{"compound": "TiMoCu intermetallic", "space_group": "P4/nmm, #129", "system": "+0.75% equibiaxial strain in (100)", "method": "LDA", "calculated Eg [eV]": 0.00}
{"compound": "HfPt2Se5Te", "space_group": "P3m1, #156", "system": "-1.6% equibiaxial strain in (0001)", "method": "HISS", "calculated Eg [eV]": 0.65}
{"compound": "calcium zinc phosphide (CaZn2P)", "space_group": "Cm, #8", "system": "with the lattice vectors of CaAu2P", "method": "HISS", "calculated Eg [eV]": 0.00}
{"compound": "Ta2WNi intermetallic", "space_group": "P4/mmm, #123", "method": "HSE06", "calculated Eg [eV]": 0.00}
{"compound": "β-Ga2O3", "space_group": "C2/m, #12", "system": "-1.5% equibiaxial strain in (010)", "lab value": "unstrained Ga2O3 (C2/m): band gap 4.8 eV", "method": "HSE06", "calculated Eg [eV]": 4.25}
{"compound": "Hf2N4Si", "space_group": "P-3m1, #164", "method": "HISS", "calculated Eg [eV]": 0.63}
{"compound": "La2PdZnAs2O2", "space_group": "P-4m2", "system": "+2.4% biaxial strain in the (110) plane, other dimensions held", "method": "PBEsol", "calculated Eg [eV]": 0.00}
{"compound": "lithium copper rhodium sulfide (Li2CuRh3S6)", "space_group": "R-3, #148", "method": "SCAN", "calculated Eg [eV]": 0.89}
{"compound": "In2Al3N5", "space_group": "R3m", "system": "at 10 GPa", "method": "evGW@r²SCAN", "calculated Eg [eV]": 2.56}
{"compound": "SrBi2O6", "space_group": "P-31m", "system": "at 12 GPa", "lab value": "SrBi2O6 (P-31m) at ambient pressure: optical gap 2.0 eV (diffuse reflectance)", "method": "PBE0", "calculated Eg [eV]": 3.70}
{"compound": "ordered Ga0.5Al0.5P0.75Sb0.25", "space_group": "P3m1, #156", "method": "LDA", "calculated Eg [eV]": 0.00}
{"compound": "cadmium hafnium nitride (CdHfN2)", "space_group": "R-3m, #166", "system": "under biaxial strain of +1.6% in the (0001) plane, other dimensions fixed", "method": "HSE06", "calculated Eg [eV]": 2.63}
{"compound": "TaWNbRu", "space_group": "F-43m", "method": "AM05", "calculated Eg [eV]": 0.00}
{"compound": "ordered YTiSi0.5Ge0.5", "space_group": "Imma, #74", "method": "PBEsol", "calculated Eg [eV]": 0.00}
{"compound": "La2Zr2BiPb intermetallic", "space_group": "Imma, #74", "method": "HSE06", "calculated Eg [eV]": 0.00}
{"compound": "lanthanum yttrium tungsten nitride (LaYW2N6)", "space_group": "Amm2, #38", "method": "HSEsol+SOC", "calculated Eg [eV]": 2.01}
{"compound": "silver bismuth fluoride (AgBiF4)", "space_group": "I41/amd, #141", "system": "+1.6% equibiaxial strain in (001)", "method": "HSE06", "calculated Eg [eV]": 5.02}
{"compound": "AsSI", "space_group": "P21/m", "system": "on the lattice of AsSBr", "method": "DD-RSH-CAM", "calculated Eg [eV]": 1.69}
{"compound": "Cu3In intermetallic", "space_group": "P63/mmc, #194", "method": "HISS+SOC", "calculated Eg [eV]": 0.00}
{"compound": "TiRhBi", "space_group": "F-43m", "method": "WC", "calculated Eg [eV]": 0.71}
{"compound": "lead chloride (PbCl4)", "space_group": "C2/c, #15", "system": "pressure: 3 GPa", "method": "HSE06+D3(BJ)", "calculated Eg [eV]": 2.82}
{"compound": "Ga4Al3P3Sb4", "space_group": "R3m", "method": "LDA", "calculated Eg [eV]": 0.00}
{"compound": "La2Ni2Sn", "space_group": "Immm", "method": "HSE06", "calculated Eg [eV]": 0.00}
{"compound": "ordered Al0.5In0.5N", "space_group": "P-4m2, #115", "system": "under uniaxial strain of +3% in the [100] direction, other dimensions fixed", "lab value": "Al0.5In0.5N (alloy, wurtzite, P63mc): optical gap 2.56 eV (film, sputtered on sapphire, degenerate n-type 10^20-10^21 cm-3, Burstein-Moss shifted)", "method": "r2SCAN", "calculated Eg [eV]": 1.31}
{"compound": "ZrPd2O6", "space_group": "P-31m", "system": "+0.5% uniaxial strain along [1-100]", "method": "PBEsol", "calculated Eg [eV]": 1.17}
{"compound": "HfRu2Ga intermetallic", "space_group": "Immm, #71", "method": "optB88-vdW", "calculated Eg [eV]": 0.00}
{"compound": "CsSTeY", "space_group": "R3m, #160", "method": "EV93", "calculated Eg [eV]": 1.62}
{"compound": "CaMgAsBr", "space_group": "P4/nmm", "method": "HSE06", "calculated Eg [eV]": 1.97}
{"compound": "MgHg2Zn2O5", "space_group": "R3m", "method": "r2SCAN", "calculated Eg [eV]": 0.00}
{"compound": "BrGaS", "space_group": "C2/m, #12", "method": "HSE06+D3", "calculated Eg [eV]": 3.52}
{"compound": "lithium sodium indium chloride (Li2NaInCl6)", "space_group": "R3, #146", "method": "GW (G0W0@LDA)", "calculated Eg [eV]": 6.14}
{"compound": "As2Ba2Ca2O", "space_group": "I4/mmm, #139", "method": "r²SCAN0", "calculated Eg [eV]": 2.01}